Relaxed structures from a DFT study of interstitial H near the interface of SiO2 on Si(001) under 1.5% biaxial compression

They can include metastable forms and reference structures, such as a clean host or a free molecule. Learned potentials proposed many of the starting structures, and made any amorphous part.

A periodic cell (H13O138Si266, charge +1), relaxed in HSE06:
417
Lattice="10.7253 10.7253 0 -10.7253 10.7253 0 0.5164 0.1638 30.357" pbc="T T T"
O -7.942 8.056 0.167
O 2.783 8.055 0.163
O -2.53 2.662 0.26
O -2.534 13.39 0.257
Si 1.636 6.974 0.62
Si -6.827 9.168 0.64
Si 3.89 9.172 0.64
Si -6.362 14.761 0.623
Si 4.364 14.759 0.622
Si 1.634 17.7 0.619
Si 1.276 1.276 0.735
Si 1.275 12.001 0.722
Si -1.415 3.723 0.834
Si -3.384 7.247 0.81
Si -1.715 8.957 0.792
Si -3.575 12.241 0.797
Si 7.15 12.239 0.796
Si -1.42 14.449 0.835
Si -3.387 17.972 0.802
Si -1.717 19.679 0.784
Si 2.795 5.313 1.867
Si 2.791 16.034 1.862
Si -2.511 5.426 2.014
Si -5.225 8.077 1.991
Si 0.105 8.079 2.008
Si 5.499 8.081 1.983
Si -7.921 10.757 1.992
Si 2.797 10.758 1.988
Si -2.515 16.153 2.011
Si 0.101 18.802 2.005
Si 8.191 10.672 2.148
Si -5.126 13.443 2.083
Si 5.598 13.439 2.08
Si 0.053 2.581 2.209
Si -2.533 10.676 2.155
Si 0.049 13.301 2.2
Si -6.566 6.641 3.297
Si 4.163 6.65 3.298
Si 1.484 4.024 3.359
Si -3.839 4.089 3.437
Si -1.14 6.685 3.423
Si -9.275 9.423 3.379
Si 1.452 9.428 3.384
Si -6.553 12.086 3.368
Si 4.169 12.082 3.361
Si 1.48 14.743 3.353
Si -3.837 14.82 3.439
Si -1.144 17.409 3.422
Si -3.981 9.415 3.462
Si 6.741 9.414 3.457
Si -1.222 11.977 3.573
Si 9.498 11.973 3.566
Si -7.907 8.02 4.681
Si -2.555 8.04 4.747
Si 2.825 8.029 4.686
Si -7.901 13.42 4.747
Si 2.819 13.41 4.738
Si -2.562 18.763 4.744
Si -2.554 2.692 4.815
Si 0.18 5.349 4.791
Si -5.245 5.377 4.773
Si -5.269 10.768 4.822
Si 5.452 10.765 4.817
Si -2.548 13.426 4.819
Si -5.238 16.114 4.774
Si 0.175 16.068 4.785
Si -10.566 10.677 4.868
Si 0.17 10.688 4.876
Si -3.89 6.713 6.14
Si 1.513 6.717 6.126
Si -6.606 9.364 6.116
Si 4.123 9.372 6.13
Si 4.15 14.739 6.129
Si -6.565 14.759 6.135
Si 1.507 17.431 6.124
Si -1.179 4.013 6.155
Si -1.22 9.354 6.169
Si -9.233 12.078 6.153
Si -3.901 12.098 6.175
Si 1.503 12.085 6.174
Si 6.814 12.092 6.173
Si -1.174 14.743 6.167
Si -3.887 17.446 6.153
Si -1.233 20.071 6.17
Si 0.143 2.673 7.534
Si -2.541 5.355 7.501
Si 2.837 5.384 7.518
Si 0.149 8.028 7.511
Si -5.241 8.056 7.504
Si 5.491 8.069 7.522
Si -7.919 10.711 7.508
Si -2.541 10.739 7.519
Si 2.82 10.719 7.536
Si 8.163 10.728 7.522
Si -5.23 13.438 7.529
Si 5.478 13.421 7.531
Si -2.534 16.09 7.514
Si 2.822 16.079 7.509
Si 0.133 18.737 7.505
Si 0.152 13.413 7.555
Si 1.491 4.029 8.873
Si -1.191 6.688 8.866
Si 4.169 6.723 8.911
Si -3.897 9.403 8.871
Si 1.466 9.382 8.897
Si 6.82 9.411 8.913
Si -6.575 12.072 8.851
Si -1.202 12.07 8.915
Si 4.163 12.068 8.902
Si 9.503 12.064 8.899
Si -3.869 14.76 8.9
Si 1.487 14.763 8.921
Si 6.836 14.753 8.883
Si -1.189 17.413 8.899
Si 4.165 17.411 8.876
Si 1.455 20.094 8.87
Si 0.151 5.357 10.24
Si -2.55 8.032 10.206
Si -5.236 10.766 10.226
Si -7.886 13.416 10.234
Si 2.793 18.735 10.227
Si -2.547 18.764 10.241
Si 0.119 21.43 10.246
Si 2.818 8.067 10.289
Si 0.138 10.719 10.279
Si 5.496 10.763 10.308
Si -2.54 13.421 10.293
Si 2.835 13.41 10.277
Si 8.148 13.406 10.272
Si -5.194 16.11 10.27
Si 0.142 16.095 10.305
Si 5.515 16.091 10.265
Si -6.563 9.364 11.524
Si -1.225 4.049 11.593
Si -3.861 6.711 11.619
Si 1.486 6.677 11.632
Si -1.241 9.36 11.593
Si 9.496 9.373 11.624
Si -9.235 12.058 11.563
Si -3.93 12.096 11.641
Si 1.504 12.057 11.636
Si -6.536 14.751 11.615
Si 4.184 14.752 11.647
Si 4.146 9.431 11.674
Si 6.813 12.11 11.714
Si -1.195 14.758 11.682
Si -3.855 17.443 11.655
Si 1.489 17.435 11.687
Si 0.136 2.684 12.883
Si 0.073 7.984 12.95
Si -5.22 8.087 12.925
Si -7.902 10.669 12.885
Si -2.63 10.671 12.939
Si -2.533 5.377 13.018
Si 2.895 5.375 13
Si 5.529 8.088 12.992
Si 8.159 10.694 13.012
Si 0.177 13.392 12.995
Si 2.876 16.088 13.037
Si 0.083 18.77 13.03
Si 2.812 10.758 13.088
Si -5.231 13.464 13.066
Si 5.468 13.464 13.126
Si -2.537 16.109 13.068
Si 1.466 4.017 14.249
Si -1.262 12.013 14.206
Si 1.413 9.295 14.284
Si -6.551 11.939 14.276
Si 9.538 12.087 14.267
Si 4.237 17.509 14.343
Si 1.481 20.127 14.317
Si -1.236 6.72 14.432
Si 4.236 6.755 14.38
Si -3.943 9.369 14.392
Si 6.826 9.388 14.442
Si 1.551 14.706 14.382
Si 4.135 12.107 14.534
Si -3.885 14.818 14.489
Si 6.85 14.852 14.459
Si -1.201 17.438 14.48
Si -8.093 13.144 15.491
Si -0.006 10.596 15.564
Si 0.237 0.129 15.662
Si 0.202 5.352 15.671
Si 2.802 8.058 15.678
Si -2.472 13.366 15.655
Si 8.222 13.393 15.669
Si 0.219 16.049 15.727
Si 2.806 18.794 15.667
Si -5.023 5.695 15.821
Si -2.602 8.07 15.821
Si -5.252 10.73 15.801
Si 5.506 10.74 15.849
Si 5.611 5.58 15.884
Si 8.218 8.117 15.854
Si 2.996 13.634 15.936
O 1.058 11.61 16.285
O 1.379 1.418 16.37
O -7.22 13.786 16.702
Si -0.88 3.748 16.917
Si -0.787 14.348 16.927
Si 1.736 6.485 17.017
Si -3.622 11.91 17.047
Si 4.173 15.278 17.027
Si 1.77 17.211 17.031
Si -6.791 9.507 17.076
Si 3.942 9.503 17.086
Si -1.49 9.643 17.089
Si 9.404 9.721 17.125
Si 7.15 11.889 17.099
Si 4.104 4.481 17.254
Si 0.793 12.722 17.434
O 2.309 13.309 17.447
Si -3.928 7.037 17.477
Si 6.82 7.013 17.458
O 2.841 5.431 17.606
O -2.571 10.774 17.593
O 8.268 10.795 17.59
O 2.987 16.272 17.571
Si 0.695 2.286 17.738
H -7.745 10.453 17.724
H 3.01 10.442 17.763
H -1.324 4.248 18.218
O 1.03 7.161 18.306
O -4.194 12.763 18.311
O 4.943 14.697 18.33
H -1.225 14.752 18.269
H 1.842 2.883 18.424
O -0.933 8.912 18.443
O 6.658 12.702 18.418
O 1.101 17.866 18.355
O -0.808 19.658 18.456
Si -5.472 8.422 18.623
Si 5.279 8.406 18.611
O -5.807 14.862 18.598
O 0.021 1.168 18.703
O 0.241 11.954 18.744
Si -0.264 7.609 19.142
Si 6.197 14.083 19.117
O -1.284 17.087 19.131
O -3.284 4.395 19.196
O -1.301 6.363 19.187
Si -4.51 14.088 19.171
O -3.235 15.087 19.205
Si -0.217 18.307 19.15
Si -2.869 5.961 19.388
Si -2.842 16.664 19.367
O -4.87 9.681 19.501
O 5.883 9.666 19.495
O -6.112 7.398 19.74
O 4.638 7.377 19.724
Si -0.096 1.19 20.334
Si -0.029 11.974 20.334
O 0.23 8.027 20.615
O 5.7 13.792 20.603
O -1.606 11.889 20.732
O -4.916 13.668 20.654
O 0.203 18.685 20.658
O 0.619 2.547 20.799
O 9.082 11.886 20.808
O -10.081 10.591 20.885
O 0.692 10.657 20.944
O 0.571 13.352 20.875
O -3.091 16.994 20.949
O -3.11 6.28 20.972
Si -5.209 10.215 20.999
Si 5.488 10.229 20.972
O 4.499 11.498 20.977
O -6.24 11.452 21.055
O 3.187 2.957 21.228
Si 4.427 7.5 21.334
O 3.137 13.694 21.29
Si -6.293 7.495 21.356
Si -6.111 13.001 21.504
Si 4.582 13.036 21.477
Si 0.072 9.307 21.586
Si 0.032 19.99 21.588
O 1.434 4.843 21.741
O 2.919 7.07 21.688
O -3.844 10.722 21.66
O 6.841 10.695 21.695
O 2.913 17.855 21.734
Si 1.692 3.236 21.791
O -5.902 8.999 21.806
O 4.732 9.033 21.755
O -1.519 9.52 21.814
O 9.165 9.483 21.806
Si 1.654 14.025 21.85
O 1.419 15.635 21.767
Si -2.279 10.944 21.875
Si 8.405 10.903 21.919
O -5.349 6.473 22.155
O 5.413 6.545 22.169
Si -3.833 5.996 22.402
Si -3.808 16.744 22.391
Si 2.229 5.946 22.614
Si 2.22 16.721 22.649
O -3.811 4.436 22.844
O -3.832 15.186 22.84
O 0.808 9.057 22.987
O -5.64 13.201 23.037
O 5.107 13.181 23.001
O 0.77 19.808 22.994
O 1.438 2.584 23.241
O -2.073 11.589 23.332
O 1.388 13.409 23.314
O 3.377 5.132 23.404
O 8.638 11.521 23.379
O 3.36 15.882 23.424
O -3.203 6.847 23.623
O -3.128 17.582 23.595
O 1.296 6.615 23.736
Si 6.116 14.143 23.828
Si -4.609 14.166 23.839
O 1.299 17.388 23.783
H 1.85 2.957 24.024
H 1.833 13.773 24.083
Si 0.626 8.007 24.195
Si 0.635 18.784 24.233
O -0.919 7.713 24.444
O -0.899 18.494 24.543
O -3.593 13.24 24.668
O 7.123 13.218 24.671
Si 7.961 11.849 24.799
Si -2.743 11.874 24.766
Si 3.837 5.007 24.938
Si -2.305 7.108 24.944
O -5.439 15.035 24.92
O 5.278 15.013 24.902
Si 3.844 15.737 24.946
Si -2.292 17.839 24.956
O -3.692 10.629 25.209
O 7.001 10.616 25.242
O 1.277 8.603 25.522
O 1.333 19.422 25.513
O 2.707 4.055 25.604
O 3.928 6.449 25.636
O 2.711 14.794 25.62
O 3.962 17.175 25.648
O -2.079 16.438 25.75
O -2.088 5.718 25.756
O -1.542 12.085 25.817
O 9.161 12.071 25.849
O -2.942 8.199 25.954
O 7.737 8.171 25.962
O -5.443 8.725 26.056
O 5.245 8.722 26.069
Si -3.979 9.405 26.232
H 2.77 10.506 26.24
Si 6.714 9.384 26.251
H -7.894 10.559 26.309
O 0.724 2.597 26.476
O 0.729 13.331 26.492
Si -6.32 7.545 26.749
Si 2.035 9.34 26.739
Si 4.372 7.533 26.75
Si -8.643 9.384 26.762
Si 2.002 3.468 26.928
Si 2.008 14.198 26.942
Si -0.767 2.175 26.969
Si -0.767 12.903 26.96
O -1.559 3.554 27.271
Si -1.892 5.139 27.256
O -1.568 14.276 27.27
Si -1.895 15.861 27.251
O 3.061 8.241 27.367
O -7.629 8.259 27.366
O -3.864 9.996 27.74
O -7.667 13.24 27.683
O 3.067 13.239 27.685
O -5.526 14.805 27.735
O 5.2 14.816 27.733
O 0.966 9.817 27.849
O 6.845 9.97 27.76
O 1.62 4.695 27.896
O 5.217 6.742 27.885
O -5.482 6.758 27.891
O 1.629 15.422 27.913
O 1.001 20.558 27.872
O -0.679 5.958 27.973
O -0.681 16.678 27.97
O -3.248 5.366 28.088
O -5.392 12.121 28.063
O 5.349 12.128 28.053
O -3.256 16.098 28.074
O -0.631 11.91 28.232
O 10.113 11.917 28.247
Si -6.219 13.471 28.347
Si 4.518 13.474 28.343
Si -4.821 16.105 28.416
Si 5.91 16.111 28.421
Si -4.633 10.911 28.828
Si 6.088 10.912 28.831
Si 0.572 5.443 28.866
Si 0.07 10.616 28.918
Si 10.807 10.619 28.932
Si 0.57 16.172 28.87
O 1.358 6.62 29.635
O -1.001 9.591 29.573
O 9.73 9.586 29.565
O -5.692 9.996 29.638
O 5.014 10.017 29.643
O 1.352 17.355 29.633
H -3.142 7.168 29.736
H -3.146 17.89 29.729
O -0.002 4.381 29.929
O -3.6 11.589 29.855
O 7.128 11.587 29.852
O -6.355 13.76 29.935
O 4.384 13.756 29.931
O -0.004 15.112 29.933
O -5.025 15.993 30.027
O 5.699 15.997 30.031
H 2.322 2.409 30.134
H 2.33 13.145 30.139
O -9.788 11.079 30.218
O 0.949 11.085 30.185

A periodic cell (H13O138Si266, net moment 1 μB), relaxed in HSE06:
417
Lattice="10.7253 10.7253 0 -10.7253 10.7253 0 0.5164 0.1638 30.357" pbc="T T T"
O -7.944 8.057 0.157
O 2.781 8.055 0.174
O -2.531 2.663 0.26
O -2.534 13.388 0.255
Si 1.636 6.972 0.632
Si -6.827 9.165 0.637
Si -6.365 14.749 0.642
Si 4.367 14.758 0.617
Si 1.633 17.699 0.611
Si 1.276 1.27 0.737
Si 3.883 9.176 0.657
Si 1.274 12.007 0.722
Si -1.416 3.72 0.841
Si -3.38 7.247 0.812
Si -1.713 8.958 0.795
Si -3.575 12.238 0.798
Si 7.151 12.238 0.798
Si -1.422 14.452 0.832
Si -3.389 17.972 0.812
Si -1.716 19.675 0.793
Si 2.795 5.311 1.876
Si 2.794 16.036 1.854
Si -2.509 5.426 2.018
Si -5.224 8.078 1.988
Si 0.106 8.079 2.014
Si 5.498 8.085 1.992
Si -7.916 10.756 1.991
Si 2.789 10.762 1.999
Si -2.513 16.153 2.015
Si 0.106 18.799 2.005
Si -5.122 13.435 2.094
Si 5.601 13.441 2.079
Si 0.055 2.578 2.211
Si -2.531 10.676 2.155
Si 8.195 10.673 2.151
Si 0.05 13.308 2.199
Si -6.564 6.643 3.294
Si 4.165 6.65 3.305
Si 1.485 14.75 3.348
Si 1.484 4.021 3.365
Si -3.837 4.089 3.439
Si -1.14 6.684 3.428
Si -9.27 9.422 3.379
Si 1.45 9.428 3.393
Si -6.551 12.081 3.375
Si 4.173 12.088 3.364
Si -3.834 14.818 3.444
Si -1.138 17.409 3.423
Si -3.981 9.416 3.461
Si 6.746 9.418 3.462
Si -1.22 11.98 3.571
Si 9.502 11.973 3.571
Si -7.9 8.023 4.684
Si -2.555 8.042 4.747
Si 2.827 8.031 4.692
Si 2.83 13.427 4.736
Si -2.552 18.769 4.745
Si -2.548 2.695 4.819
Si 0.182 5.349 4.795
Si -5.24 5.383 4.771
Si -5.264 10.766 4.827
Si 5.459 10.772 4.82
Si -7.897 13.419 4.751
Si -2.542 13.426 4.823
Si -5.234 16.115 4.778
Si 0.185 16.074 4.786
Si -10.558 10.678 4.869
Si 0.168 10.691 4.878
Si -3.888 6.716 6.142
Si 1.516 6.717 6.131
Si -6.601 9.366 6.124
Si 4.13 9.377 6.128
Si -6.56 14.759 6.138
Si 4.159 14.755 6.137
Si -3.878 17.449 6.148
Si 1.515 17.437 6.129
Si -1.174 4.013 6.162
Si -1.223 9.354 6.17
Si -9.227 12.078 6.158
Si -3.897 12.097 6.178
Si 1.513 12.095 6.156
Si 6.823 12.097 6.181
Si -1.163 14.745 6.164
Si -1.222 20.075 6.174
Si 0.152 2.675 7.541
Si -2.538 5.36 7.502
Si 2.842 5.383 7.521
Si 0.148 8.029 7.51
Si -5.233 8.06 7.511
Si 5.503 8.074 7.515
Si -7.911 10.715 7.517
Si -2.541 10.738 7.525
Si 2.827 10.736 7.52
Si 8.18 10.735 7.528
Si -5.225 13.438 7.532
Si 0.173 13.416 7.543
Si 5.49 13.434 7.536
Si -2.522 16.096 7.507
Si 2.837 16.1 7.523
Si 0.147 18.746 7.513
Si 1.502 4.027 8.881
Si -1.189 6.687 8.871
Si 4.181 6.728 8.901
Si -3.897 9.404 8.886
Si 1.469 9.402 8.871
Si 6.832 9.413 8.908
Si -6.568 12.076 8.862
Si -1.181 12.071 8.895
Si 4.168 12.079 8.895
Si 9.521 12.066 8.914
Si -3.855 14.765 8.889
Si 1.505 14.763 8.914
Si 6.85 14.76 8.896
Si -1.179 17.416 8.896
Si 4.172 17.438 8.905
Si 1.466 20.103 8.886
Si 0.153 5.354 10.241
Si -2.545 8.032 10.216
Si 2.824 8.094 10.248
Si -5.234 10.769 10.242
Si -2.533 18.769 10.238
Si 0.146 10.722 10.271
Si 5.507 10.777 10.289
Si -7.875 13.419 10.251
Si -2.509 13.426 10.263
Si 2.849 13.418 10.283
Si 8.17 13.415 10.286
Si -5.182 16.112 10.259
Si 0.163 16.096 10.29
Si 5.524 16.1 10.274
Si 2.812 18.777 10.27
Si 0.142 21.439 10.271
Si -1.192 4.036 11.624
Si -3.856 6.715 11.637
Si 1.497 6.711 11.581
Si -6.574 9.429 11.603
Si -1.228 9.363 11.595
Si 4.151 9.446 11.639
Si 9.506 9.373 11.628
Si -9.212 12.063 11.602
Si -3.89 12.105 11.607
Si 1.507 12.061 11.63
Si -6.514 14.761 11.615
Si -3.845 17.443 11.645
Si 6.822 12.111 11.707
Si -1.174 14.76 11.661
Si 4.203 14.757 11.661
Si 1.499 17.431 11.679
Si 0.169 2.675 12.938
Si 2.897 5.424 12.941
Si 0.089 7.979 12.939
Si -5.216 8.098 12.94
Si -2.618 10.678 12.931
Si -2.522 5.366 13.024
Si 5.525 8.103 12.953
Si 8.165 10.702 13.006
Si -7.889 10.75 13.017
Si 0.18 13.395 12.993
Si -5.169 13.468 13.032
Si -2.512 16.103 13.046
Si 2.887 16.096 13.041
Si 0.1 18.757 13.017
Si 2.823 10.762 13.066
Si 5.497 13.467 13.135
Si 1.541 4.056 14.218
Si -1.263 12.02 14.211
Si 4.238 6.778 14.339
Si 1.437 9.292 14.264
Si 9.553 12.048 14.29
Si 1.451 20.109 14.334
Si -1.21 6.7 14.424
Si -3.929 9.381 14.395
Si 6.81 9.389 14.411
Si -6.486 12.08 14.361
Si 1.554 14.712 14.378
Si 4.241 17.516 14.359
Si 4.137 12.113 14.515
Si -3.859 14.825 14.468
Si 6.895 14.828 14.491
Si -1.201 17.432 14.464
Si 3.015 2.889 15.538
Si 0.019 10.594 15.532
Si 0.236 5.33 15.649
Si 2.814 8.06 15.674
Si 10.85 10.704 15.717
Si -2.482 13.36 15.676
Si 8.297 13.386 15.715
Si 0.217 16.049 15.723
Si 2.803 18.799 15.683
Si 5.62 5.601 15.828
Si -5.009 5.682 15.816
Si -2.582 8.053 15.794
Si 8.137 8.053 15.817
Si -5.226 10.745 15.815
Si 5.504 10.75 15.824
Si 3.004 13.64 15.926
O 1.066 11.612 16.271
O 1.133 0.938 16.612
Si -0.716 3.675 16.935
Si -0.787 14.347 16.927
Si 4.041 4.386 16.969
Si 1.765 6.452 16.994
Si -1.436 9.598 17.05
Si 4.179 15.282 17.031
Si 1.766 17.206 17.038
Si -6.771 9.513 17.079
Si 3.944 9.521 17.076
Si 9.283 9.607 17.092
Si -3.576 11.857 17.09
Si 7.153 11.874 17.085
Si 6.765 7.003 17.435
Si 0.799 12.726 17.418
O 2.317 13.309 17.438
O 2.887 5.397 17.538
Si -3.899 7.021 17.459
O -2.497 10.729 17.582
O 8.175 10.703 17.594
O 2.986 16.266 17.578
Si 0.741 2.049 17.736
H 3.007 10.461 17.744
H -7.681 10.45 17.783
H -1.184 4.209 18.216
O -5.875 14.511 18.236
O 1.09 7.09 18.326
H -1.222 14.735 18.277
O 4.95 14.701 18.337
O 2.148 2.495 18.405
O -0.857 8.864 18.391
O -4.077 12.624 18.441
O 6.633 12.675 18.404
O 1.059 17.82 18.364
O -0.906 19.569 18.438
Si -5.434 8.411 18.6
Si 5.252 8.402 18.61
O 0.254 11.959 18.733
O -0.216 1.298 18.823
Si -0.22 7.564 19.117
Si -4.59 14.019 19.062
Si 6.212 14.067 19.097
O -3.37 15.085 19.106
O -1.329 17.011 19.134
Si -0.278 18.248 19.138
O -3.252 4.362 19.155
O -1.272 6.333 19.175
H 2.266 2.717 19.333
Si -2.909 16.637 19.321
Si -2.841 5.927 19.351
O 5.859 9.627 19.545
O -4.823 9.674 19.477
O -6.064 7.4 19.743
O 4.592 7.352 19.702
Si -0.016 11.981 20.32
Si -0.28 1.208 20.422
O 0.238 8.007 20.598
O -5.124 13.816 20.559
O 5.73 13.786 20.595
O 0.142 18.656 20.643
O -1.591 11.915 20.731
O -3.106 6.248 20.935
Si -5.202 10.251 20.945
O 0.685 10.648 20.922
O 8.905 11.846 20.914
O 0.598 13.351 20.867
O -3.159 16.95 20.912
O 0.496 21.316 20.896
O 0.439 2.522 21.008
Si 5.41 10.189 21.004
O -6.243 11.484 20.953
O 4.488 11.507 20.974
O 3.017 2.884 21.217
Si 4.349 7.472 21.304
O 3.162 13.722 21.271
Si -6.26 7.531 21.351
Si -6.213 13.025 21.435
Si 0.052 9.296 21.545
Si 4.599 13.045 21.461
O 2.857 6.978 21.645
O -3.855 10.786 21.631
Si -0.057 19.955 21.573
O 4.558 9.02 21.729
O -1.547 9.51 21.738
O 2.949 17.868 21.728
O -5.907 9.054 21.774
O 9.074 9.398 21.824
O 6.73 10.57 21.838
Si -2.28 10.947 21.841
Si 1.679 14.038 21.832
O 1.441 15.65 21.755
Si 1.575 3.186 21.929
O 1.333 4.793 21.887
Si 8.299 10.804 22
O -5.3 6.553 22.192
O 5.368 6.572 22.164
Si -3.797 6.013 22.384
Si -3.862 16.734 22.359
Si 2.249 16.733 22.633
Si 2.189 5.922 22.659
O -3.817 4.459 22.845
O -3.898 15.175 22.809
O 0.764 9.062 22.96
O -5.718 13.211 22.963
O 5.116 13.188 22.99
O 0.713 19.785 22.969
O -2.049 11.53 23.323
O 1.419 13.424 23.3
O 1.46 2.534 23.391
O 3.364 5.125 23.426
O 3.385 15.886 23.408
O 8.603 11.39 23.462
O -3.091 6.847 23.581
O -3.162 17.552 23.572
O 1.316 6.655 23.788
Si -4.664 14.133 23.787
Si 6.121 14.151 23.818
O 1.334 17.394 23.777
H 1.877 2.957 24.147
H 1.861 13.797 24.066
Si 0.649 8.061 24.211
Si 0.613 18.767 24.212
O -0.912 18.422 24.519
O -0.878 7.77 24.563
O -3.638 13.183 24.574
O 7.142 13.227 24.647
Si -2.752 11.847 24.732
Si 7.925 11.836 24.845
O -5.468 14.967 24.917
O 5.279 15.001 24.907
Si 3.85 15.735 24.936
Si -2.327 17.823 24.93
Si 3.828 4.974 24.955
Si -2.274 7.109 24.951
O -3.688 10.602 25.2
O 6.915 10.658 25.319
O 1.368 8.725 25.469
O 1.28 19.432 25.498
O 2.684 4.032 25.616
O 2.706 14.801 25.608
O 3.968 17.173 25.638
O 3.941 6.403 25.674
O -2.063 5.71 25.752
O -1.568 12.111 25.793
O -2.138 16.435 25.756
O 7.722 8.194 25.913
O 9.125 12.068 25.895
O -2.986 8.161 25.953
O -5.471 8.738 26.071
O 5.222 8.697 26.098
Si -3.993 9.391 26.232
Si 6.684 9.375 26.274
H -7.916 10.547 26.286
H 2.865 10.532 26.377
O 0.704 2.59 26.513
O 0.725 13.329 26.485
Si -6.343 7.545 26.747
Si -8.676 9.38 26.742
Si 4.36 7.503 26.78
Si 2.073 9.364 26.768
Si -0.778 12.904 26.943
Si 2.005 14.198 26.93
Si -0.79 2.174 27.003
Si 1.987 3.458 26.953
O -1.575 3.559 27.299
Si -1.893 5.147 27.26
O -1.573 14.278 27.263
Si -1.909 15.862 27.251
O 3.056 18.97 27.342
O 3.037 8.2 27.385
O -3.863 9.994 27.735
O -7.673 13.235 27.701
O 3.072 13.245 27.671
O -5.53 14.801 27.75
O 5.209 14.813 27.728
O 0.958 9.809 27.845
O 6.829 9.926 27.796
O 1.619 4.697 27.908
O 5.214 6.734 27.921
O -5.513 6.758 27.897
O 1.623 15.419 27.905
O 0.983 20.568 27.861
O -0.681 5.963 27.983
O 5.353 12.12 28.05
O -0.683 16.679 27.951
O -3.259 5.397 28.07
O -5.394 12.118 28.065
O -3.256 16.088 28.099
O -0.646 11.898 28.206
O 10.095 11.92 28.281
Si 4.523 13.471 28.334
Si -6.221 13.465 28.361
Si -4.821 16.094 28.441
Si 5.903 16.117 28.416
Si -4.631 10.907 28.826
Si 6.081 10.905 28.844
Si 0.569 5.446 28.878
Si 0.064 10.619 28.91
Si 10.801 10.614 28.941
Si 0.564 16.172 28.859
O 1.356 6.622 29.646
O -1 9.596 29.576
O 9.73 9.575 29.571
O -5.69 9.99 29.632
O 1.348 17.354 29.625
H -3.135 7.168 29.737
O 4.993 10.033 29.66
H -3.149 17.892 29.738
O -0.003 4.38 29.934
O -3.6 11.587 29.852
O 7.126 11.584 29.855
O -6.355 13.75 29.948
O 4.389 13.755 29.922
O -0.017 15.116 29.922
O -5.02 15.978 30.05
O 5.703 15.996 30.025
H 2.31 2.401 30.128
H 2.344 13.152 30.147
O -9.783 11.064 30.223
O 0.947 11.106 30.166
